DFT results

LaPtZn₃ (space group Cmcm, no. 63)
functional: r2SCAN meta-GGA
imaginary dielectric function ε2 (interband only) at 3 eV: 8.6
imaginary dielectric function ε2 (interband only) at 5 eV: 6.8

Mg8InBi6 (space group R-3)
functional: r2SCAN+rVV10
L* value: 77
CIELAB a* (+ red, − green): -3
CIELAB b*: -6
CIELAB chroma C*: 7

MgNi₂P (space group Cmcm, no. 63)
functional: r2SCAN meta-GGA
volume-normalised absorption cross-section of a small spherical particle in water over 400–700 nm: 20 μm²/μm³
volume-normalised absorption cross-section of a small spherical particle in water over 700–1350 nm: 6.9 μm²/μm³

Na₃Li₂UO₆ (space group C2/m, no. 12)
functional: r2SCAN meta-GGA
mean atomic volume: 11.5 Å3/atom

Mg₂NiGe (space group P6₃/mmc, no. 194)
functional: r2SCAN meta-GGA
real part of the dielectric function at 633 nm: 9.5
imaginary part of the dielectric function at 633 nm: 21

C₉H₁₀Cl₂CuN₂ (space group P1̄, no. 2)
functional: r2SCAN+rVV10
mean N Bader volume: 12.3 Å³
mean H Bader volume: 6.2 Å³
mean Cu Bader volume: 13.1 Å³
mean C Bader volume: 9.9 Å³
mean Cl Bader volume: 33.3 Å³

Ca₃Pd₇Zn₂ (space group R3̄m, no. 166)
functional: r2SCAN meta-GGA
B0: 106 GPa

UCo₅ (space group R3̄m, no. 166)
functional: r2SCAN meta-GGA
computed band-gap energy (incl. SOC): 0.00 eV

Tl2U3NpO12 (space group R-3m)
functional: r2SCAN shifted to the HSE06 gap
RI (long-wavelength limit): 2.00
ε∞: 4.01
refractive index at a wavelength of 589 nm: 2.07
Δn (long-wavelength limit): 0.071
refractive-index anisotropy at 589 nm: 0.090
V-number: 16

RbNa₂YCl₆ (space group R3, no. 146)
functional: r2SCAN+rVV10 shifted to the HSE06 gap
RI (long-wavelength limit): 1.62
ε∞: 2.64
refractive index at a wavelength of 589 nm: 1.65
Δn (long-wavelength limit): 0.000
refractive-index anisotropy at 589 nm: 0.001
V-number: 45

CaLa₅Ga₃ (space group P6₃/mcm, no. 193)
functional: r2SCAN meta-GGA
product of resistivity and electron mean free path along the least favourable axis: 39.7 ×10⁻¹⁶ Ω m²

GdPuMn₂As₂O₂ (space group P4mm, no. 99)
functional: r2SCAN meta-GGA
mean Gd Bader volume: 16.0 Å³
mean Pu Bader volume: 19.1 Å³
mean Mn Bader volume: 13.4 Å³
mean As Bader volume: 27.5 Å³
mean O Bader volume: 12.5 Å³